Task: estimate the r²SCAN+rVV10 result for the etch step SF6(g) → F (on 1 Si) + SF5 (near the surface, with no covalent bond to it), with the surface's N-Si and N-Si parted (SF6 breaking its S-F bond) on bare β-Si3N4(10-10) (1.32 nm² cell).
Answer: zero-point energy correction to the adsorption energy prior to reaction 0.01 eV and change in zero-point energy from the separated reactants to the product -0.08 eV